- ZnS2O7 (P21/c), start: r²SCAN: GW (G0W0@r²SCAN) computed bandgap 8.8 eV
- Tl2HgTiTe4 (I-42m): DFT-HSE06 computed bandgap 1.3 eV
- SrPrNiO4 (Cmmm): DFT-r2SCAN (remark: 4f levels left out) computed bandgap 1.0 eV
- K2ThO3 (C2/m): DFT-HSE06 computed bandgap 5.3 eV